DFT results

Mg-Hf co-doped h-BN-like Al₀.₇₅Sc₀.₂₅N (4.17% Mg, 4.17% Hf of cation sites), constrained to be planar, no applied stress, one SQS realization with cell contents Al₃₂Sc₁₂Hf₂Mg₂N₄₈
functional: r2SCAN+rVV10
average effective coordination number of Mg: 4.7
average bond distance of Mg to its bonded neighbors: 2.111 Å
average effective coordination number of N: 4.5
average bond distance of N to its bonded neighbors: 2.010 Å